Task: estimate the r²SCAN+rVV10 result for orthorhombic Lu4In2Se7(010) surface (space group Amm2, orthorhombic).
Answer: γ_surf 0.5 J/m2